Formula  Space group  System  Method  Remark  Result
monoclinic HfO2  P21/c  N on O's site next to Zr on Hf's site, charge +2, spin 1/2, on the O site with 3 Hf at a mean 2.08 Å, about C1 symmetry, nucleus: Hf with 7 O at 2.06 to 2.28 Å, 3.09 Å from the atom with the most spin  PBEsol on HSE06 geometries  -  net spin within the atom's Voronoi cell 0.007 electrons
4H-SiC  P63mc  As on Si's site next to F on C's site, 4H polytype, charge +1, spin 1/2, on the hexagonal site of Si and the quasi-cubic site of C, about C1 symmetry, nucleus: Si with 3 C at 1.86 to 1.88 Å, with the most spin  PBEsol on HSE06 geometries  -  net spin within the atom's Voronoi cell 0.345 electrons
InGaZnO4  P2/m  Rh on Ga's site, Ga and Zn ordered in rows, charge -1, spin 1/2, about Cs symmetry, nucleus: Zn with 4 O at 1.95 to 1.99 Å, 3.14 Å from the atom with the most spin, mean of 2 alike  PBEsol on HSE06 geometries  -  net spin within the atom's Voronoi cell 0.018 electrons
diamond cubic silicon  -  N_Si-S_Si, charge 0, spin 1/2, about C3v symmetry, nucleus: Si with 4 Si at 2.35 to 2.38 Å, 3.8 Å from the atom with the most spin, mean of 6 alike  HSE06 hybrid DFT  the cell is far too small for this state; sensitive to the k-mesh  net spin within the atom's Voronoi cell 0.011 electrons; site-projected net spin of s character (PAW sphere) 0.002 electrons; PAW-sphere p spin population of the atom 0.001 electrons; integrated d spin density inside the atomic PAW sphere 0.001 electrons
A-type lanthanum(III) oxide  -  N_O-Zr_La, charge +3, spin 1/2, on the O site with 4 La at a mean 2.39 Å, about C1 symmetry, nucleus: La with 6 O at 2.33 to 2.74 Å and 1 N at 2.57 Å, 2.57 Å from the atom with the most spin  HSE06 hybrid DFT  -  net spin within the atom's Voronoi cell -0.003 electrons; integrated d spin density inside the atomic PAW sphere -0.003 electrons
bixbyite In2O3  Ia-3  Mo on In's site, charge +1, spin 1, on the In site with 6 O at a mean 2.19 Å, about C2 symmetry, nucleus: Mo with 6 O at 2.01 to 2.16 Å, part of the defect and with the most spin  r²SCAN on HSE06 geometries  -  net spin within the atom's Voronoi cell 1.584 electrons
beta-Ga2O3  C2/m  Fe on Ga's site next to In on Ga's site, charge +1, spin 2, on the Ga site with 6 O at a mean 2.00 Å and the Ga site with 6 O at a mean 2.00 Å, about C1 symmetry, nucleus: Fe with 6 O at 1.82 to 2.10 Å, part of the defect and with the most spin  DD-PBE0 on HSE06 geometries  the ground state is unsure  net spin within the atom's Voronoi cell 3.668 electrons
zinc-blende GaP  F-43m  Pd on Ga's site, charge 0, spin 3/2, about Td symmetry, nucleus: Ga with 4 P at 2.36 Å, 5.45 Å from the atom with the most spin, mean of 6 alike  PBEsol on HSE06 geometries  the ground state is unsure  net spin within the atom's Voronoi cell 0.001 electrons
HZO  Pc, monoclinic  Ga_Hf-Y_Zr, polar orthorhombic phase, Hf and Zr in alternate (001) planes, charge -1, spin 1/2, about C1 symmetry, nucleus: Y with 8 O at 2.13 to 3.05 Å, part of the defect, 2.42 Å from the atom with the most spin  r²SCAN on HSE06 geometries  this charge is never the stable one  net spin within the atom's Voronoi cell -0.003 electrons
monoclinic ZrO2  P21/c  Y on Zr's site next to interstitial H, charge -1, spin 1/2, about C1 symmetry, nucleus: Zr with 7 O at 2.08 to 2.26 Å, 3.24 Å from the atom with the most spin  r²SCAN on HSE06 geometries  this charge is never the stable one  net spin within the atom's Voronoi cell 0.153 electrons
corundum (aluminium oxide)  -  C_O-Mg_Al, charge 0, spin 1/2, about C1 symmetry, nucleus: C with 1 O at 1.57 Å and 3 Al at 1.94 to 2.05 Å, part of the defect and with the most spin  r²SCAN on HSE06 geometries  -  net spin within the atom's Voronoi cell 0.700 electrons
wurtzite gallium(III) nitride  P6₃mc, hexagonal  Fe_Ga-O_N, charge 0, spin 2, about Cs symmetry, nucleus: Fe with 3 N at 1.98 to 2.07 Å and 1 O at 2.20 Å, part of the defect and with the most spin  r²SCAN on HSE06 geometries  -  net spin within the atom's Voronoi cell 3.560 electrons
ZB gallium(III) arsenide  -  Sn_As defect, charge 0, spin 1/2, about C1 symmetry, nucleus: Ga with 3 As at 2.45 to 2.46 Å and 1 Sn at 2.54 Å, 2.54 Å from the atom with the most spin  r²SCAN on HSE06 geometries  probably depends on the cell's size; sensitive to the k-mesh  net spin within the atom's Voronoi cell 0.000 electrons
h-boron nitride  P6₃/mmc, hexagonal  Si_B-Si_B, at the measured lattice, charge +1, spin 1/2, about C1 symmetry, nucleus: Si with 4 N at 1.65 to 1.93 Å, part of the defect, 2.81 Å from the atom with the most spin  r²SCAN on HSE06 geometries  -  net spin within the atom's Voronoi cell 0.005 electrons
cubic yttrium(III) oxide  Ia3̄, cubic  Al_Y-V_O, charge -1, spin 1/2, on the Y site with 6 O at a mean 2.28 Å, about C1 symmetry, nucleus: Y with 5 O at 2.18 to 2.34 Å, 4.12 Å from the atom with the most spin  DD-PBE0 on HSE06 geometries  -  net spin within the atom's Voronoi cell 0.202 electrons
zircon-type hafnium orthosilicate  -  Ti_Hf-V_Si, charge -1, spin 1/2, about C2v symmetry, nucleus: Si with 4 O at 1.62 to 1.64 Å, 4.28 Å from the atom with the most spin, mean of 2 alike  HSE06 hybrid DFT  -  net spin within the atom's Voronoi cell 0.000 electrons
zircon-type ZrSiO₄  -  F_O-V_O, charge 0, spin 1/2, about Cs symmetry, nucleus: Zr with 7 O at 2.10 to 2.29 Å, 3.01 Å from the atom with the most spin  DD-PBE0 on HSE06 geometries  this charge is never the stable one  net spin within the atom's Voronoi cell 0.080 electrons
zinc-blende indium(III) phosphide  F4̄3m, cubic  C_P-C_P, charge +1, spin 1/2, about Cs symmetry, nucleus: P with 4 In at 2.55 to 2.57 Å, 2.55 Å from the atom with the most spin, mean of 2 alike  PBEsol on HSE06 geometries  this charge is never the stable one  net spin within the atom's Voronoi cell 0.040 electrons
MgO  Fm-3m  Ag on Mg's site, charge +1, spin 1, about Oh symmetry, nucleus: Mg with 6 O at 2.08 to 2.13 Å, 3.01 Å from the atom with the most spin, mean of 12 alike  r²SCAN on HSE06 geometries  -  net spin within the atom's Voronoi cell -0.003 electrons
beta-silicon nitride  P6₃/m, hexagonal  Si_N-Ti_Si, charge +2, spin 3/2, on the N site with 3 Si at a mean 1.74 Å, about Cs symmetry, nucleus: Si with 4 N at 1.71 to 1.78 Å, 3.09 Å from the atom with the most spin, mean of 2 alike  HSE06 hybrid DFT  the ground state is unsure  net spin within the atom's Voronoi cell 0.009 electrons; site-projected net spin of s character (PAW sphere) 0.002 electrons; PAW-sphere p spin population of the atom 0.002 electrons; integrated d spin density inside the atomic PAW sphere 0.002 electrons
low quartz (silicon dioxide)  -  Ag_Si defect, charge +1, spin 1, about C1 symmetry, nucleus: Ag with 4 O at 1.89 to 2.23 Å, part of the defect, 2.23 Å from the atom with the most spin  DD-PBE0 on HSE06 geometries  a lower, rearranged state exists; may be spin-contaminated  net spin within the atom's Voronoi cell 0.043 electrons
Si2N2O  Cmc21  Cr on Si's site, charge -2, spin 2, about C1 symmetry, nucleus: Si with 1 O at 1.65 Å and 3 N at 1.65 to 1.76 Å, 3.03 Å from the atom with the most spin  HSE06 hybrid DFT  -  net spin within the atom's Voronoi cell 0.013 electrons; site-projected net spin of s character (PAW sphere) 0.002 electrons; PAW-sphere p spin population of the atom 0.004 electrons; integrated d spin density inside the atomic PAW sphere 0.003 electrons
zinc-blende SiGe  -  Ni_Si defect, an ordered alloy, charge -2, spin 1, about C3v symmetry, nucleus: Si with 4 Ge at 2.37 to 2.41 Å, 3.84 Å from the atom with the most spin, mean of 3 alike  r²SCAN on HSE06 geometries  -  net spin within the atom's Voronoi cell 0.019 electrons
rutile SnO2  P42/mnm  Ni on Sn's site, charge -2, spin 1, about D2h symmetry, nucleus: Sn with 6 O at 2.01 to 2.10 Å, 3.14 Å from the atom with the most spin, mean of 2 alike  HSE06 hybrid DFT  -  net spin within the atom's Voronoi cell 0.001 electrons; site-projected net spin of s character (PAW sphere) -0.001 electrons; PAW-sphere p spin population of the atom 0.001 electrons